HSE06 ΔSCF on r²SCAN+rVV10 geometries predicts that a surface Zn atom (bonded to 3 O, and to F of the adsorbate; 1.6 Å below the adsorbate-free surface's top heavy atom) beside intact adsorbed BF3 on bare a-InGaZnO4 (adsorbate coverage of 0.86 per nm²) (remark: its lab check passed, but had no case like this; one small patch, and a learned potential made the glass) has a Zn 2p3/2 binding energy shift relative to the substrate peak of 0.54 eV.